Formula & Symmetry & System & Method & Remark & Result \\
\hline
gaseous SeF5 & - & name: selenium pentafluoride & CCSD(T)//ωB97X-D3(BJ) & not checked against measurements & vertical ionization energy 12.09 eV; adiabatic ionization energy 10.57 eV; vertical electron affinity 4.05 eV; anion vertical detachment energy 6.07 eV \\
solid Mg(C8H20N2)(hfac)2 (C8H20N2 has SMILES CCN(CC)CCN(C)C) & - & molecular solid, space group P21/c, 4 f.u. per primitive cell, ordered approximation to the disordered crystal & rev-vdW-DF2 & - & density 1.561 g/cm³; lattice constant along the unique axis 13.305 Å \\
SrPd$_{2}$Ge$_{2}$ & No. 139 & r²SCAN geometry & LAK + Boltzmann transport with a constant relaxation time & the same calculation in r2SCAN missed its lab check on Hall coefficients for a constant mean free path & ordinary weak-field Hall coefficient at 295 K (negative if electron-like) (field along a) 1.76 ×10⁻¹⁰ m³/C; ordinary weak-field Hall coefficient at 295 K (negative if electron-like) (field along c) -0.056 ×10⁻¹⁰ m³/C; ordinary weak-field Hall coefficient at 295 K (negative if electron-like) (averaged over directions) 1.16 ×10⁻¹⁰ m³/C \\
diamond cubic Si & Fd-3m & C on Si's site next to Zn on Si's site, charge 0, C3v symmetry, local vibrational mode: the highest of 2, 2-fold degenerate & PBEsol at r2SCAN's lattice & another spin is lower in r2SCAN & harmonic wavenumber (64-site cell, one k-point) 654 cm-1 \\
bare Ru(0001) & - & S atom (in CH3S; bonded to C, and to 3 Ru of the surface) of reacted MeSH (split into CH3S (on Ru) and H (on Ru)), coverage 0.99 per nm² & RPBE ΔSCF on r2SCAN+rVV10 geometries & not checked against measurements; other products may be lower & core-level S 2p3/2 binding-energy shift (relative to S bonded to H and C in gaseous MeSH, after adding the adsorbate-free surface's work function) -1.66 eV \\
RuAl(110) (clean surface) & - & N atom (bonded to 2 Ru and Al of the surface) of adsorbed atomic N, θ = 1.00 nm⁻² & r2SCAN+rVV10 & - & shortest bond length N-Ru (to the surface) 1.84 Å; longest bond length N-Ru (to the surface) 1.85 Å; bond length N-Al (to the surface) 2.02 Å; height above the adsorbate-free surface's top heavy atom 1.1 Å \\
clean (110) facet of W & - & SiH2I2 adsorbed on a full inhibitor layer of (dimethylamino)trimethylsilane (bound by SiMe3(NMe2) → SiC5H14N* + ½ H2; 2.0 per nm²), less one molecule per cell,, 1.48 nm² supercell & transition-state theory on rev-vdW-DF2//r2SCAN+rVV10 & not checked against measurements; with estimated vibrations & Arrhenius activation energy of molecular desorption (400 °C) 3.15 eV; log10 of the rate constant of molecular desorption in s⁻¹ (250 °C) -13.1; log10 of the rate constant of molecular desorption in s⁻¹ (400 °C) -6.3; log10 of the rate constant of molecular desorption in s⁻¹ (550 °C) -2.0 \\
amorphous Si$_{3}$N$_{4}$ with 4.3×10¹⁴ cm⁻² NH$_{2}$ and 4.3×10¹⁴ cm⁻² NH & - & reaction Ru(PhEt)(Et-chd) → Ru(PhEt)* + Et-chd (Ru(PhEt)(Et-chd) = (1-ethyl-1,4-cyclohexadiene)(ethylbenzene)ruthenium) at a full inhibitor layer of acetylacetone (enol) (bound by Hacac + NH2* → C5H7O2* + NH3; 3.4 per nm²), less one molecule per cell,, cell footprint 1.16 nm², gas pressure set to 10 Pa & transition-state theory on rev-vdW-DF2//r2SCAN+rVV10 & not checked against measurements; from a constrained structure, not a true saddle; its edge-sharing tetrahedra may be unusually reactive; one patch of a glass that a learned potential made; the slab has a lower form; with estimated vibrations & log10 of the rate constant of the reaction from the adsorbed state in s⁻¹ (250 °C) 5.6 \\